First-principles data

DLPNO-CCSD(T)/CBS//B3LYP-D4 plus ωB97M-V/SMD solvation gives the cleavage of the Si–O bond by HF in water for the Si(OSiH₃)(OH)F-OSiH₃ cluster model of SiO₂ (3 additional explicit H₂O, etchant at 1 mol L⁻¹, associative reaction path) (remark: this method missed its lab check) a Gibbs free energy barrier at 25 °C (largest rise from the reactants or any preceding minimum) of 57.7 kJ mol⁻¹ and a per-bond log10 TST rate (rate in s⁻¹) for 1 M etchant at T = 25 °C of 2.7. r²SCAN gives a Se substitutional on O in baddeleyite (ZrO₂) (O site (3 × Zr, 2.05–2.16 Å), q = 0) (remark: such values missed their lab check) an initial-state O 1s core-level shift (CLS, binding-energy scale) from pristine bulk for one atom in the shell 3.0 Å from the defect center, higher in value of the shell's 2 site classes of 0.03 eV, an initial-state O 1s core-level binding-energy shift relative to the perfect crystal (single atom 3.2 Å from the defect center, lower value of the 2 inequivalent sites at that distance) of 0.04 eV, an initial-state O 1s core-level shift (CLS, binding-energy scale) from pristine bulk for one atom in the shell 3.2 Å from the defect center, higher in value of the shell's 2 site classes of 0.15 eV, an initial-state ΔBE(O 1s) vs. defect-free crystal (single atom at r = 3.9 Å from defect center) of 0.17 eV, an initial-state ΔBE(O 1s) vs. defect-free crystal (single atom at r = 4.1 Å from defect center) of 0.17 eV and an initial-state ΔBE(O 1s) vs. defect-free crystal (single atom at r = 4.4 Å from defect center) of 0.28 eV. r2SCAN+rVV10//rev-vdW-DF2 predicts that the Br* adlayer on Si-terminated ZrSi₂(021) (cell axes c < a < b) (slab cell with a surface area of 0.92 nm²) (remark: not checked against measurements) has an average formation energy per adsorbed species at 7.6 per square nanometre, relative to Br₂ in the gas phase of -1.88 eV, an average formation energy per adsorbed species at 8.7 per square nanometre, relative to Br₂ in the gas phase of -1.77 eV and an average formation energy per adsorbed species at 9.8 per square nanometre, relative to Br₂ in the gas phase of -1.71 eV. LAK predicts that orthorhombic YRuB₂ (space group Pnma) (r2SCAN-relaxed structure, b < a < c) has a specific Sharvin conductance, (001) plane of 0.317 ×10¹⁵ S/m², a specific Sharvin conductance, (100) plane of 0.335 ×10¹⁵ S/m², a specific Sharvin conductance, (010) plane of 0.377 ×10¹⁵ S/m², a specific Sharvin conductance, (110) plane of 0.342 ×10¹⁵ S/m², a specific Sharvin conductance, (101) plane of 0.334 ×10¹⁵ S/m² and a specific Sharvin conductance, (011) plane of 0.358 ×10¹⁵ S/m². LAK ΔSCF on r2SCAN geometries predicts that a Zn atom (neighbours O at 1.90, 1.99, 1.99 and 2.00 Å; nearest metal Ga at 3.15 Å; 2.29 Å from the defect) at interstitial H (charge +1; as a hydroxyl; nearest metals Zn at 2.3 Å, Zn at 2.3 Å, Zn at 2.6 Å, Zn at 2.6 Å and In at 2.8 Å) in amorphous form of InGaZnO₄ (remark: not checked against measurements; a learned potential made the glass; without the cell's charged background, about 0.2 eV higher per unit of positive charge) has a Zn 2p core-level shift (CLS) from the mean Zn binding energy in the pristine film of -0.04 eV. r2SCAN on r2SCAN+rVV10 geometries gives one CO2 molecule in amorphous Si4O5N2 (at one cell's lowest site, centred 2.72 Å from the nearest atom of the undisturbed glass, closest contact C to O 2.74 Å) (remark: not checked against measurements; a learned potential made the glass; for the intact gas, which may also react with the glass) an energy of solution from the gas phase (negative if energetically favourable) of -0.15 eV. r²SCAN gives a Zn atom (bonded to 5 O at 2.01 to 2.13 Å) in amorphous In-Ga-Zn oxide (In:Ga:Zn = 2:1:1) (defect-free, quenched sample 1) (remark: such values missed their lab check; a learned potential made the glass) a C_Q (e²qQ/h) of ⁶⁷Zn of -12.4 MHz and an asymmetry parameter of the nuclear quadrupole interaction of 0.66. optB88-vdW//rev-vdW-DF2 predicts that the reaction MoO(OH)I2* → MoOI2* + OH* on Mo(110) (remark: the same calculation in rev-vdW-DF2 missed its lab check; further bonds break past the saddle) has an activation energy from the adsorbed reactant of 0.47 eV. r²SCAN gives Sc on Al's site paired with one Al vacancy in cubic Al₂Sc (space group Fd-3m) (remark: this method missed its lab check on diffusion in compounds) an effective energy of formation of the defect at 300 °C, stoichiometric crystal of 2.72 eV. transition-state theory on HSE06-D3(BJ)//r2SCAN+rVV10 gives the reaction N-H* + HfCl4 → N-HfCl3* + HCl at a full inhibitor layer of benzotriazole (bound by benzotriazole + NH2* → C6H4N3* + NH3; 3.4 per nm²) on a-Si₃N₄ with an areal density of 4.3 per nm² for NH₂ and 4.3 per nm² for NH (in-plane cell area 1.16 nm², pressure of the gas 10 Pa) (remark: not checked against measurements; from a constrained structure, not a true saddle; its edge-sharing tetrahedra may be unusually reactive; one patch of a glass that a learned potential made; the slab has a lower form; with estimated vibrations) a log10 of the forward rate constant from the adsorbed state (s⁻¹) at 250 °C of -7.8. LDA predicts that polar orthorhombic (Pca21) ZrO₂ with Y on 12.5% of the cation sites and Mo on 6.25% of the cation sites (unstressed, one Zr₂₆Y₄Mo₂O₆₄ SQS, uniform polarization inversion, SA-type oxygen displacement across the cation planes, Pbcm structure on the path) (remark: not checked against measurements) has a polarization switching barrier of 148.4 meV per formula unit, an energy of the polarization-reversed state with respect to the starting state, for a fixed dopant arrangement of 2.5 meV per formula unit and a spontaneous polarisation along c, taken as half the switched charge of 69.7 μC/cm². transition-state theory on optB88-vdW//r2SCAN+rVV10 gives the reaction [C2H3O2]* + Ru(EtCp)2 → EtCp* + [C2H3O2]Ru(EtCp) (Ru(EtCp)2 = bis(ethylcyclopentadienyl)ruthenium) at a full inhibitor layer of acetic acid (bound by AcOH + OH* → C2H3O2* + H2O; 0.7 per nm²) on amorphous SiO₂ with a methylated surface, used as a model of SiOCH, having 2.8 Si-CH₃ and 1.4 OH per square nanometer (in-plane cell area 1.45 nm², pressure of the gas 10 Pa) (remark: not checked against measurements; a higher saddle may lie on the way; from a constrained structure, not a true saddle; one patch of a glass that a learned potential made; the slab may have a lower form; with estimated vibrations) a log10 of the forward rate constant from the adsorbed state (s⁻¹) at 250 °C of -15.0. r2SCAN+rVV10 predicts that the reaction C6H6N* + H2 → aniline + H* at a full inhibitor layer of aniline (bound by aniline → C6H6N* + ½ H2; 1.9 per nm²) on clean Ru(0001) (in-plane cell area 1.57 nm²) has a d_TS(H–N) of the bond formed in the reaction of 1.43 Å, a H-H distance at the transition state, for a bond that the reaction breaks of 1.03 Å, a d_TS(N–Ru) of the bond cleaved in the reaction of 2.20 Å, a C-Ru interatomic distance at the TS geometry (min. of 7 bonds broken in the reaction) of 2.15 Å, a longest carbon–ruthenium distance in the transition state among the 7 such bonds broken in the reaction of 2.69 Å and a lower bound for the imaginary normal-mode frequency of the first-order saddle point of 1221 1/cm. LC-ωPBE-D3(BJ)/SMD//B3LYP-D4 gives the conversion of CH₃C(O)OOH and SiF(GeH₃)₃ to CH₃COOH and SiF(GeH₃)₂(OGeH₃) in an aqueous medium (non-ionized species at 1 mol·L⁻¹ in pure water, solvent not modeled explicitly) (remark: checked against only a few measurements) a reaction free energy at 25 °C of -446.5 kJ mol⁻¹. r2SCAN+rVV10 gives a 3-layer stack of InSe in AbbA BccB AbbA stacking (stacking listed bottom to top, anions in uppercase, symmetric dual-gate doping, electronic temperature 300 K, fixed atomic positions) (remark: not checked against measurements; rough if the carriers fill a light pocket) a height of the Fermi level above the top of the valence band at 3×10¹³ holes per square centimeter of 11 meV, a height of the Fermi level above the top of the valence band at 1×10¹³ holes per square centimeter of 47 meV, a height of the Fermi level above the top of the valence band at 0.3×10¹³ holes per square centimeter of 81 meV, an E_F − E_C at n = 0.3×10¹³ cm⁻² of 53 meV, an E_F − E_C at n = 1×10¹³ cm⁻² of 128 meV and an E_F − E_C at n = 3×10¹³ cm⁻² of 368 meV. DD-RSH-CAM predicts that an Y substitutional on Ti in rhombohedral Pb₂ZrTiO₆ (space group R3m) (remark: this charge state isn't settled) has a closest yttrium–oxygen distance, charge state 0 of 2.15 Å, an off-centre displacement of the Y atom at charge 0 of 0.09 Å, a closest yttrium–oxygen distance, charge state -1 of 2.14 Å and an off-centre displacement of the Y atom at charge -1 of 0.03 Å.